At the ωB97X-D3(BJ) level, gaseous Mo(iPrCp)2H2 (name: dihydridobis(isopropylcyclopentadienyl)molybdenum) shows an iPrCp-Mo-iPrCp angle of 152 degrees.